First-principles data

At the GGA-PBEsol level, monoclinic Ge2Sn2S3Te [#8] shows a ρ of 5.376 g/cm³, a ⟨d_NN⟩ of 2.649 angstrom, a length of lattice vector a of 13.59 angstrom, a length of lattice vector b of 4.007 angstrom, a c lattice constant of 6.984 angstrom and a β (conventional cell) of 99.86 deg. According to GGA-PBEsol, tetragonal Pd9VTa2 [#123] has a magnetic moment per atom of 0.26 μB per atom. According to N12, Co2Ga2Ge [P-3m1] (+2% biaxial strain in the (0001) plane) has a volume per atom of 13.5 Å³/atom. At the MACE-MPA-0 (machine-learned potential) level, monoclinic NbTaLa2N4O2 [#6] shows a bulk modulus K of 154 GPa.